Computed values

Ba4Pt2AuZn (P-6m2) was studied in r2SCAN meta-GGA, where its mass per unit volume equals 6.314 g/cm3, its average distance from each atom to its closest neighbor equals 3.025 Å, its cell parameter a equals 4.666 Å, its c lattice constant equals 16.76 Å and its ⟨d_NN⟩ (Pt site, 3-fold coordination) equals 2.694 Å.
Within DFT (PBEsol), SrAg6As2 (P4/mmm) is found to have a ΔE_f of -0.25 eV/atom.
Within HSE06 hybrid DFT, Ga4C3 (R-3m) (on the lattice of Al4C3) is found to have a calculated lowest direct band-gap energy E_dir of 2.570 eV.
Within DFT (PBEsol), Mo2In2C (P6_3/mmc) (-1% (0001) biaxial strain) is found to have a density of states N(E) averaged over approximately E_F ± 0.2 eV of 0.447 states/eV per atom, a strain energy of 3.086 meV per atom and a mean in-plane stress σ_∥ (positive = tensile) of -2.943 GPa.